Calculated properties

Pt3Ni2CuAl6 in Cmmm, No. 65, -1.5% (001) biaxial strain | GGA-PBEsol | DOS near E_F (about ±0.4 eV): 0.363 states/eV per atom | total energy per atom referenced to zero strain: 1.224 meV atom⁻¹ | average in-plane stress (tensile positive): -0.666 GPa
TiTaNiGe5 in P4/mmm, No. 123 | HSE | ΔE_f: 0.03 eV/atom
MnBO3 in R-3c, No. 167, constrained to the YbBO3 lattice | HSE | largest local magnetic moment (spin contribution): 4.276 Bohr magnetons
La4Ga3FeO12 in P-1, No. 2 | LDA | largest local magnetic moment (spin contribution): 4.064 Bohr magnetons
Y2NbCu6 in P6/mmm, No. 191 | PET-OMat-S (machine-learned potential) (remark: without LO-TO splitting) | highest phonon wavenumber at q = 0 (without LO–TO splitting): 247 1/cm
Ce2FeGe4 in Amm2, No. 38 | GGA-PBEsol | crystal density: 7.645 g/cc | nearest-neighbor distance averaged over all atoms: 2.564 Å | cell length a: 4.119 Å | unit-cell parameter b: 4.167 Å | unit-cell parameter c: 15.86 Å | d_avg (Ce site to first-shell neighbours): 3.131 Å
MoBr4 in C2/m, No. 12 | PBEsol+DMFT | largest persistent d-electron local moment in the paramagnet: 0.805 Bohr magnetons | highest instantaneous on-site magnetic moment of the d electrons: 1.879 Bohr magnetons | quasiparticle mass enhancement: 1.654
SrGeSe2 in Pmc21, No. 26 | GLLB-SC | computed E_gap: 1.53 eV